Formula	Symmetry	Method	Result
tetragonal intermetallic YZr₃Cu₂	No. 99	r²SCAN	single-crystal elastic constant C33 137.9 GPa; single-crystal elastic constant C44 49.28 GPa; Voigt-Reuss-Hill Poisson ratio ν_VRH 0.312; speed of sound (longitudinal, polycrystalline) 4.714 km/s; shear sound speed (polycrystalline) 2.466 km/s; Debye temperature (elastic) 300.3 K
tetragonal barium tantalum oxide (Ba₃Ta₂O₇)	No. 139	HSE06	single-crystal elastic constant C33 242.2 GPa; single-crystal elastic constant C44 52.60 GPa; Voigt-Reuss-Hill Poisson ratio ν_VRH 0.290
tetragonal titanium molybdenum phosphide (Ti₂MoP₂)	No. 127	GGA-PBEsol	single-crystal elastic constant C33 284.8 GPa; single-crystal elastic constant C44 127.8 GPa; highest Γ-point phonon frequency of the simulation cell 397.4 1/cm; Voigt-Reuss-Hill Poisson ratio ν_VRH 0.257; speed of sound (longitudinal, polycrystalline) 7.468 km/s; shear sound speed (polycrystalline) 4.270 km/s
hexagonal calcium platinum phosphide (CaPtP)	No. 194	GGA-PBEsol	single-crystal elastic constant C33 107.8 GPa; single-crystal elastic constant C44 34.63 GPa; Voigt-Reuss-Hill Poisson ratio ν_VRH 0.329; speed of sound (longitudinal, polycrystalline) 4.505 km/s; shear sound speed (polycrystalline) 2.275 km/s; Debye temperature (elastic) 281.8 K
trigonal Sr₂Ag₂PBi	No. 156	GGA-PBEsol	single-crystal elastic constant C33 50.89 GPa; single-crystal elastic constant C44 26.84 GPa; Voigt-Reuss-Hill Poisson ratio ν_VRH 0.255; speed of sound (longitudinal, polycrystalline) 3.500 km/s; shear sound speed (polycrystalline) 2.008 km/s; Debye temperature (elastic) 224.7 K
Ba2NiO4	I4/mmm	GGA-PBEsol	single-crystal elastic constant C33 165.3 GPa; single-crystal elastic constant C44 36.75 GPa; Voigt-Reuss-Hill Poisson ratio ν_VRH 0.298
tetragonal intermetallic Zr₃Fe₂Au	No. 123	GGA-PBEsol	single-crystal elastic constant C33 227.4 GPa; single-crystal elastic constant C44 45.68 GPa; Voigt-Reuss-Hill Poisson ratio ν_VRH 0.371; speed of sound (longitudinal, polycrystalline) 4.737 km/s; shear sound speed (polycrystalline) 2.142 km/s; Debye temperature (elastic) 282.0 K
hexagonal titanium copper telluride (Ti₆CuTe₂)	No. 189	GGA-PBEsol	single-crystal elastic constant C33 191.8 GPa; single-crystal elastic constant C44 65.88 GPa; Voigt-Reuss-Hill Poisson ratio ν_VRH 0.287; speed of sound (longitudinal, polycrystalline) 5.719 km/s; shear sound speed (polycrystalline) 3.126 km/s; Debye temperature (elastic) 402.7 K
trigonal intermetallic Sc₂CuGa₃	No. 156	GGA-PBEsol	single-crystal elastic constant C33 147.8 GPa; single-crystal elastic constant C44 80.27 GPa; Voigt-Reuss-Hill Poisson ratio ν_VRH 0.212; speed of sound (longitudinal, polycrystalline) 5.586 km/s; shear sound speed (polycrystalline) 3.377 km/s; Debye temperature (elastic) 434.2 K
tetragonal strontium palladium arsenide (SrPd₂As₄)	No. 139	r²SCAN	single-crystal elastic constant C33 113.8 GPa; single-crystal elastic constant C44 9.13 GPa; Voigt-Reuss-Hill Poisson ratio ν_VRH 0.399; speed of sound (longitudinal, polycrystalline) 4.026 km/s; shear sound speed (polycrystalline) 1.653 km/s; Debye temperature (elastic) 195.5 K
tetragonal intermetallic Nb₃W₄Mo	No. 99	GGA-PBEsol	single-crystal elastic constant C33 418.6 GPa; single-crystal elastic constant C44 83.55 GPa; Voigt-Reuss-Hill Poisson ratio ν_VRH 0.328; speed of sound (longitudinal, polycrystalline) 5.259 km/s; shear sound speed (polycrystalline) 2.659 km/s; Debye temperature (elastic) 350.4 K
tetragonal calcium yttrium oxide (CaY₂O₂)	No. 139	GGA-PBEsol	single-crystal elastic constant C33 58.00 GPa; single-crystal elastic constant C44 11.98 GPa; Voigt-Reuss-Hill Poisson ratio ν_VRH 0.263; speed of sound (longitudinal, polycrystalline) 4.754 km/s; shear sound speed (polycrystalline) 2.698 km/s; Debye temperature (elastic) 303.6 K
tetragonal intermetallic PdAu₄Ag₃	No. 139	GGA-PBEsol	single-crystal elastic constant C33 185.1 GPa; single-crystal elastic constant C44 53.91 GPa; Voigt-Reuss-Hill Poisson ratio ν_VRH 0.393; speed of sound (longitudinal, polycrystalline) 3.654 km/s; shear sound speed (polycrystalline) 1.533 km/s; Debye temperature (elastic) 202.8 K
Y4SiGeS2	I-4m2	GGA-PBEsol	single-crystal elastic constant C33 199.9 GPa; single-crystal elastic constant C44 34.26 GPa; Voigt-Reuss-Hill Poisson ratio ν_VRH 0.237; speed of sound (longitudinal, polycrystalline) 5.616 km/s; shear sound speed (polycrystalline) 3.296 km/s; Debye temperature (elastic) 386.2 K
Pt3AuSb8	R-3	GGA-PBEsol	single-crystal elastic constant C33 167.9 GPa; single-crystal elastic constant C44 62.93 GPa; Voigt-Reuss-Hill Poisson ratio ν_VRH 0.297; speed of sound (longitudinal, polycrystalline) 4.118 km/s; shear sound speed (polycrystalline) 2.213 km/s; Debye temperature (elastic) 258.6 K
trigonal Ca₂TeCl₂	No. 164	vdW-DF3-opt2	single-crystal elastic constant C33 39.07 GPa; single-crystal elastic constant C44 31.62 GPa; Voigt-Reuss-Hill Poisson ratio ν_VRH 0.315; speed of sound (longitudinal, polycrystalline) 4.268 km/s; shear sound speed (polycrystalline) 2.220 km/s; Debye temperature (elastic) 245.2 K
tetragonal intermetallic Pd₅Cu₄	No. 139	GGA-PBEsol	single-crystal elastic constant C33 214.7 GPa; single-crystal elastic constant C44 93.78 GPa; Voigt-Reuss-Hill Poisson ratio ν_VRH 0.364; speed of sound (longitudinal, polycrystalline) 4.888 km/s; shear sound speed (polycrystalline) 2.257 km/s; Debye temperature (elastic) 319.9 K
tetragonal Al₂ZnSe₂S₂	No. 111	GGA-PBEsol	single-crystal elastic constant C33 72.69 GPa; single-crystal elastic constant C44 38.12 GPa; highest Γ-point phonon frequency of the simulation cell 474.1 1/cm; Voigt-Reuss-Hill Poisson ratio ν_VRH 0.264; speed of sound (longitudinal, polycrystalline) 4.955 km/s; shear sound speed (polycrystalline) 2.808 km/s
MgSc3Fe2	P4/mmm	GGA-PBEsol	single-crystal elastic constant C33 97.39 GPa; single-crystal elastic constant C44 34.31 GPa; Voigt-Reuss-Hill Poisson ratio ν_VRH 0.304; speed of sound (longitudinal, polycrystalline) 5.419 km/s; shear sound speed (polycrystalline) 2.877 km/s; Debye temperature (elastic) 369.9 K
tetragonal intermetallic Y₅Ag	No. 123	GGA-PBEsol	single-crystal elastic constant C33 65.72 GPa; single-crystal elastic constant C44 36.43 GPa; Voigt-Reuss-Hill Poisson ratio ν_VRH 0.274; speed of sound (longitudinal, polycrystalline) 3.886 km/s; shear sound speed (polycrystalline) 2.168 km/s; Debye temperature (elastic) 235.6 K
Ni3Ge2	R-3m	GGA-PBEsol	single-crystal elastic constant C33 260.4 GPa; single-crystal elastic constant C44 65.12 GPa; Voigt-Reuss-Hill Poisson ratio ν_VRH 0.304; speed of sound (longitudinal, polycrystalline) 5.633 km/s; shear sound speed (polycrystalline) 2.989 km/s; Debye temperature (elastic) 424.8 K
tetragonal intermetallic Mg₂ScCu	No. 139	GGA-PBEsol	single-crystal elastic constant C33 69.96 GPa; single-crystal elastic constant C44 45.74 GPa; Voigt-Reuss-Hill Poisson ratio ν_VRH 0.271; speed of sound (longitudinal, polycrystalline) 5.376 km/s; shear sound speed (polycrystalline) 3.013 km/s; Debye temperature (elastic) 373.2 K
Sc4ZrRu5	P4/mmm	GGA-PBEsol	single-crystal elastic constant C33 287.1 GPa; single-crystal elastic constant C44 51.62 GPa; Voigt-Reuss-Hill Poisson ratio ν_VRH 0.321; speed of sound (longitudinal, polycrystalline) 5.623 km/s; shear sound speed (polycrystalline) 2.889 km/s; Debye temperature (elastic) 381.6 K
tetragonal hafnium nickel silicide (HfNiSi₂)	No. 129	GGA-PBEsol	single-crystal elastic constant C33 207.3 GPa; single-crystal elastic constant C44 126.0 GPa; Voigt-Reuss-Hill Poisson ratio ν_VRH 0.239; speed of sound (longitudinal, polycrystalline) 5.731 km/s; shear sound speed (polycrystalline) 3.354 km/s; Debye temperature (elastic) 454.1 K
tetragonal Al₂PBi	No. 122	r²SCAN	single-crystal elastic constant C33 97.55 GPa; single-crystal elastic constant C44 49.60 GPa; Voigt-Reuss-Hill Poisson ratio ν_VRH 0.256; speed of sound (longitudinal, polycrystalline) 4.904 km/s; shear sound speed (polycrystalline) 2.808 km/s; Debye temperature (elastic) 315.6 K
rhombohedral niobium carbide (Nb₃C₂)	No. 167	GGA-PBEsol	single-crystal elastic constant C33 448.3 GPa; single-crystal elastic constant C44 147.0 GPa; Voigt-Reuss-Hill Poisson ratio ν_VRH 0.283; speed of sound (longitudinal, polycrystalline) 7.609 km/s; shear sound speed (polycrystalline) 4.183 km/s; Debye temperature (elastic) 594.4 K
Pd8Te	I4/mmm	GGA-PBEsol	single-crystal elastic constant C33 219.5 GPa; single-crystal elastic constant C44 65.43 GPa; Voigt-Reuss-Hill Poisson ratio ν_VRH 0.398; speed of sound (longitudinal, polycrystalline) 4.511 km/s; shear sound speed (polycrystalline) 1.856 km/s; Debye temperature (elastic) 252.5 K
trigonal intermetallic Co₂Ga₂Sn	No. 164	HSE06	single-crystal elastic constant C33 299.0 GPa; single-crystal elastic constant C44 51.57 GPa; Voigt-Reuss-Hill Poisson ratio ν_VRH 0.312
Sc4RhGa3	P4/mmm	GGA-PBEsol	single-crystal elastic constant C33 117.3 GPa; single-crystal elastic constant C44 67.95 GPa; Voigt-Reuss-Hill Poisson ratio ν_VRH 0.322
Ti4VBi2	I4/mcm	GGA-PBEsol	single-crystal elastic constant C33 143.2 GPa; single-crystal elastic constant C44 40.22 GPa; Voigt-Reuss-Hill Poisson ratio ν_VRH 0.248; speed of sound (longitudinal, polycrystalline) 4.153 km/s; shear sound speed (polycrystalline) 2.405 km/s; Debye temperature (elastic) 294.3 K
Pd4Cu3Ga2	P-3m1	GGA-PBEsol	single-crystal elastic constant C33 295.9 GPa; single-crystal elastic constant C44 48.09 GPa; Voigt-Reuss-Hill Poisson ratio ν_VRH 0.365; speed of sound (longitudinal, polycrystalline) 4.882 km/s; shear sound speed (polycrystalline) 2.251 km/s; Debye temperature (elastic) 318.7 K
tetragonal zirconium titanium nitride (Zr₅Ti₂N₇)	No. 139	HSE06	single-crystal elastic constant C33 554.7 GPa; single-crystal elastic constant C44 141.0 GPa; Voigt-Reuss-Hill Poisson ratio ν_VRH 0.241